Simulation summary

* Al2 Au3 Ni1 Zr2 (P3m1, No. 156): r2SCAN meta-GGA optical reflectivity R at 450 nm 51 %, optical reflectivity R at 550 nm 49 %, optical reflectivity R at 633 nm 46 %, optical reflectivity R at 650 nm 46 %
* TiTaMnFe (P4mm): r2SCAN meta-GGA worst-axis ρ_0λ 34.5 ×10⁻¹⁶ Ω m², degree of transport spin polarisation -5 %
* F2 Fe1 O8 P2 V1 (P-1, No. 2): r2SCAN+U E above hull 46 meV/atom, ρ 3.33 g cm⁻³
* B2 Ca1 Rh3 (P6/mmm, No. 191): r2SCAN meta-GGA DOS(E_F) 0.18 per eV per atom
* Ag6 F12 Ru1 (R-3, No. 148): r2SCAN meta-GGA EFG V_zz (Ag) 3.38 ×10²¹ V/m², Ag quadrupolar asymmetry parameter η_Q 0.67, EFG V_zz (Ru) 5.83 ×10²¹ V/m², Ru quadrupolar asymmetry parameter η_Q 0.00, magnitude of e²qQ/h at the Ru site 64.8 MHz, highest pure quadrupole resonance frequency of ruthenium 19.4 MHz
* RbAgMgS2 (Cmme): r2SCAN+rVV10 EFG V_zz (Rb) -0.35 ×10²¹ V/m², Rb quadrupolar asymmetry parameter η_Q 0.66, magnitude of e²qQ/h at the Rb site 1.12 MHz, highest pure quadrupole resonance frequency of rubidium 0.597 MHz, EFG V_zz (Ag) -23.2 ×10²¹ V/m², Ag quadrupolar asymmetry parameter η_Q 0.38
* Cu1 O4 W1 (P-1, No. 2): r2SCAN+U average QTAIM atomic volume of Cu 11.4 Å³, average QTAIM atomic volume of W 9.2 Å³, average QTAIM atomic volume of O 15.1 Å³
* wurtzite CdO (P63mc): HSE06 hybrid DFT calculated bandgap energy 1.11 eV [measured: CdO (Fm-3m): optical gap 2.5 eV]
* Ru2 Si2 Yb1 (I4/mmm, No. 139): r2SCAN meta-GGA EFG V_zz (Ru) 8.05 ×10²¹ V/m², Ru quadrupolar asymmetry parameter η_Q 0.02, magnitude of e²qQ/h at the Ru site 89.5 MHz, highest pure quadrupole resonance frequency of ruthenium 26.9 MHz, EFG V_zz (Si) 2.35 ×10²¹ V/m², Si quadrupolar asymmetry parameter η_Q 0.00
* Hg2CdSeS2 (Cmc21): r2SCAN+rVV10 electron effective mass along b 0.046 m0, m_e* along c 0.048 m0, m_e* along a 0.050 m0
* Li3Tb2YSe6 (C2/m): r2SCAN meta-GGA EFG V_zz (Y) 0.40 ×10²¹ V/m², Y quadrupolar asymmetry parameter η_Q 0.04
* Hf1 Mg1 Sn1 Zn1 (Pmmm, No. 47): r2SCAN meta-GGA Re(ε) at 633 nm 5.9, Im(ε) at 633 nm 21
* Au8 Sb6 Sn1 (P-1, No. 2): r2SCAN meta-GGA calculated SOC-corrected band gap 0.00 eV
* Pd5 Y3 (P-62m, No. 189): r2SCAN meta-GGA unscreened free-carrier plasma energy ħω_p 3.14 eV, minimum unscreened plasma energy over polarizations 2.90 eV, first (lowest) plasmon energy 10.76 eV, solar absorptance α_s (opaque) 44 %, visible light transmittance of a 10 nm film 29 %, spectral width of the hyperbolic regime 0.00 eV
* Dy1 Er2 In3 Te6 (C2/m, No. 12): HSE06 hybrid DFT (remark: 4f levels left out) calculated bandgap energy 0.20 eV
* Au3 Ga4 Ir1 La2 (P-4m2, No. 115): r2SCAN meta-GGA L* 79, a* -1, CIE 1976 b* coordinate 6, CIELAB chroma 6
* Co1 Ir2 Nb1 (Amm2, No. 38): r2SCAN meta-GGA E_f -0.48 eV atom⁻¹
* BaAgSbSe3 (P21/m): r2SCAN+rVV10 hole effective mass along [010] 0.51 m0, hole eff. mass (2° from a) 3.3 m0, hole effective mass at 2° from the normal to the ab plane 40 m0
* Ba6 In5 Zn1 (Cmmm, No. 65): r2SCAN meta-GGA worst-axis ρ_0λ 24.2 ×10⁻¹⁶ Ω m²
* Cs3KNa2Bi2 (P3m1): r2SCAN+SOC spin splitting ΔE_VB 0.00 meV, CB spin splitting 0.00 meV, spin-splitting coefficient α for conduction electrons 0.06 eV Å
* C14H13NO4S (P21): r2SCAN+rVV10 electron band mass 3.30 m0
* Dy1 Pd2 Si2 (I4/mmm, No. 139): r2SCAN meta-GGA unscreened free-carrier plasma energy ħω_p 5.60 eV, minimum unscreened plasma energy over polarizations 4.78 eV, −Re(ε)/Im(ε) at a wavelength of 633 nm 0.47, solar absorptance α_s (opaque) 39 %, visible light transmittance of a 10 nm film 43 %, mean ε2 over 800–2500 nm (interband only, no Drude term) 27
* GaCr3S6 (P3m1): r2SCAN meta-GGA μ_0M_s 0.095 T, spin polarization at the Fermi level 98 %
* Al1 Pt1 Zr4 (I422, No. 97): r2SCAN meta-GGA worst-axis ρ_0λ 31.8 ×10⁻¹⁶ Ω m²
* Nb4InB2P (P-6m2): r2SCAN meta-GGA DOS(E_F) 0.23 per eV per atom
* C17H19ClO (P-1, No. 2): r2SCAN+rVV10 electron band mass 6.20 m0
* NaRaTiNbO6 (F-43m): HSE06 hybrid DFT calculated bandgap energy 3.02 eV
* La5 O1 Se1 Sn2 (P4/mmm, No. 123): r2SCAN+rVV10 minimum lanthanum–oxygen bond distance d_min 2.37 Å, minimum lanthanum–selenium bond distance d_min 2.90 Å, minimum lanthanum–tin bond distance d_min 3.39 Å
* Ga1 La2 Ni4 Sn3 (P-4m2, No. 115): r2SCAN meta-GGA E_f -0.57 eV atom⁻¹
* Cd2PaVO6 (R3): r2SCAN shifted to the HSE06 gap refractive index in the long-wavelength limit 2.14, electronic part of the relative permittivity (ε_el) 4.60, optical constant n at 589 nm 2.23, long-wavelength refractive-index anisotropy 0.035, birefringence at 589 nm 0.037, E_onset (direct absorption, α = 1/μm) 2.70 eV
* C11H15NO2 (P21): r2SCAN+rVV10 mean atomic volume 8.2 Å3/atom
* Ba2Sr6Cu3Co5O24 (P2): r2SCAN+U calculated bandgap energy 0.00 eV